Hf₂Co₃ (Cmce) was studied in r2SCAN + SOC, where its orbital moment μL of Hf for b-axis magnetisation equals -0.012 Bohr magnetons.

Within DFT-r2SCAN, PtAgAu₂ (Cmmm) is found to have an EFG Vzz (Pt) of -6.20 ×10²¹ V/m², an asymmetry parameter η of the Pt EFG tensor of 0.28, an EFG Vzz (Au) of 11.3 ×10²¹ V/m² and an asymmetry parameter η of the Au EFG tensor of 0.83.

Within DFT-r2SCAN, Ca₂IrAuN (P4/mmm) is found to have an Ir quadrupolar coupling magnitude of 1096 MHz, an Ir NQR frequency ν_NQR (highest line) of 548 MHz, an EFG Vzz (Au) of -4.46 ×10²¹ V/m², an asymmetry parameter η of the Au EFG tensor of 0.00, an Au quadrupolar coupling magnitude of 59.0 MHz and an Au NQR frequency ν_NQR (highest line) of 29.5 MHz.

MgCoMn₃O₈ (Cm) was studied in r2SCAN+U, where its rate of change of the band gap with pressure equals -6.3 meV/GPa, its calculated volume deformation potential of the band gap aV equals 0.85 eV, its calculated volume deformation potential of the minimum direct band gap equals -0.50 eV, its fractional change in magnetic moment per fractional change in volume equals 0.49 and its bulk modulus under hydrostatic loading equals 136 GPa.